According to vdW-DF2, AgCd2GaS4 [Pmn21] has a formation energy from the elements of -0.64 eV per atom.
At the revPBE level, cubic cadmium(II) fluoride shows a formation energy from the elements of -2.07 eV per atom. Experimentally, it has a formation enthalpy of -697.1 kJ/mol (298 K).
According to rev-vdW-DF2, α-copper(I) azide has a formation energy from the elements of 0.54 eV per atom. In the lab, CuN3 (I41/a) shows a formation enthalpy of 281.2 kJ/mol, or 0.7286 eV/atom.
According to vdW-DF-cx, dysprosium(III) sulfide (Dy2S3) [Pnma] has a formation energy from the elements of -2.22 eV per atom.